First-principles data

- gas-phase dissociative ionization e⁻ + PH(tBu) → P(tBu) + H⁺ + 2 e⁻: r2SCAN-D4//ωB97X-D3(BJ) (remark: not checked against measurements) 0 K thermochemical threshold energy 16.80 eV
- the gas-phase dissociative electron attachment e⁻ + InMe2I → InMe2⁻ + I: r2SCAN-D4//ωB97X-D3(BJ) (remark: not checked against measurements) 0 K thermochemical threshold energy 1.98 eV
- dissociative attachment of a free electron to ZrCl(NH₂) (gas phase, products Zr(NH₂)⁻ and Cl): ωB97M-V//ωB97X-D3(BJ) (remark: not checked against measurements; a ground state's spin is unsure) 0 K thermochemical threshold energy 4.70 eV
- dissociative attachment of a free electron to SiCl₂Br₂ (gas phase, products SiCl₂Br⁻ and Br): ωB97M-V//ωB97X-D3(BJ) (remark: not checked against measurements) 0 K thermochemical threshold energy 0.76 eV
- gas-phase dissociative electron attachment e⁻ + GaHMe2 → GaMe2⁻ + H: ωB97M-V//ωB97X-D3(BJ) (remark: not checked against measurements) 0 K thermochemical threshold energy 2.44 eV
- GaH(NiPr₂)⁺ + H + 2e⁻ channel in electron ionization of gaseous GaH₂(NiPr₂): PBE0-D3(BJ)//ωB97X-D3(BJ) (remark: not checked against measurements) 0 K thermochemical threshold energy 9.17 eV
- reaction MoH₂F(g) + e⁻ → MoHF(g) + H⁻(g): PBE0-D3(BJ)//ωB97X-D3(BJ) (remark: not checked against measurements) 0 K thermochemical threshold energy 1.89 eV
- the gas-phase ion-pair formation e⁻ + SnH3(NMe2) → SnH2(NMe2)⁺ + H⁻ + e⁻: r2SCAN-D4//ωB97X-D3(BJ) (remark: not checked against measurements) 0 K thermochemical threshold energy 8.86 eV
- gas-phase dissociative ionization e⁻ + Ru(OMe)3 → Ru(OMe)2⁺ + OCH3 + 2 e⁻: B2GP-PLYP-D3(BJ)//ωB97X-D3(BJ) (remark: not checked against measurements; a ground state's spin is unsure) 0 K thermochemical threshold energy 10.33 eV
- reaction SbH₂(NH₂)(g) + e⁻ → SbH₂⁺(g) + NH₂(g) + 2e⁻: ωB97M-V//ωB97X-D3(BJ) (remark: not checked against measurements) 0 K thermochemical threshold energy 11.17 eV
- gas-phase dissociative electron attachment e⁻ + Mo(iPr)F5 → MoF5⁻ + iPr: r2SCAN-D4//ωB97X-D3(BJ) (remark: not checked against measurements) 0 K thermochemical threshold energy -1.67 eV
- the gas-phase dissociative ionization e⁻ + NbOBr → NbO + Br⁺ + 2 e⁻: r2SCAN-D4//ωB97X-D3(BJ) (remark: not checked against measurements) 0 K thermochemical threshold energy 15.73 eV
- gas-phase EI fragmentation TeO₂F₂ + e⁻ → [TeO₂F]⁺ (rearrangement ion) + F + 2e⁻: ωB97M-V//ωB97X-D3(BJ) (remark: not checked against measurements; unsure, as CCSD(T) disagrees) 0 K thermochemical threshold energy 13.24 eV
- dissociative attachment of a free electron to YCl₃(C₂H₄) (gas phase, products YCl₂(C₂H₄)⁻ and Cl): PBE0-D3(BJ)//ωB97X-D3(BJ) (remark: not checked against measurements) 0 K thermochemical threshold energy 2.92 eV
- gas-phase ion-pair formation e⁻ + AlMe(iPr) → AlMe⁺ + iPr⁻ + e⁻: CCSD(T)//ωB97X-D3(BJ) (remark: not checked against measurements) 0 K thermochemical threshold energy 9.48 eV
- gas-phase ion-pair formation e⁻ + SiCl2(SMe2) → SiCl2⁻ + Me2S⁺ + e⁻: r2SCAN-D4//ωB97X-D3(BJ) (remark: not checked against measurements) 0 K thermochemical threshold energy 7.88 eV